DFT results

[PET-OMat-S (machine-learned potential)] As2In7P5 (space group P1), neutral vacancy on the In sublattice (site 5 of 7), 28-atom cell, from the pure elements: defect formation enthalpy ΔHf = 3.59 eV
[N12] O8Pb2TeU (space group P21/c), neutral antisite Te on the Pb sublattice, 24-atom cell, from the pure elements (remark: doubtful: it includes the strain energy of another functional's geometry): defect formation enthalpy ΔHf = 2.29 eV
[BEEF-vdW] BaInRh2(10-10) slab (space group P63/mmc), 4.0 Å film: electron work function = 3.04 eV
[HSE06 hybrid DFT] Al4CuIr3La2 (space group C222), neutral native Al interstitial, 30-atom cell, from the pure elements (remark: doubtful: it includes the strain energy of another functional's geometry): defect formation enthalpy ΔHf = 1.23 eV
[r2SCAN meta-GGA] GaIr2W, (110) slab, about 10 Å thick, with Al for the outermost Ga: N(E) within ~0.2 eV of EF = 0.587 states/eV per atom
[optB88-vdW] LuH2O2Cl (space group P21/m), (010) surface, 6.9 Å film: EA = 2.75 eV
[SOGGA] GeIr4Sb3Sr2 (space group P-4m2) (remark: doubtful: the average over energy may be far from the value at the Fermi level itself, and can even change the other way): N(E) within ~0.4 eV of EF = 0.549 states/eV per atom
[PET-OMat-S (machine-learned potential)] CoPtZn2(110) slab (space group Fm-3m), 8.3 Å film: surface energy = 1.41 J m⁻²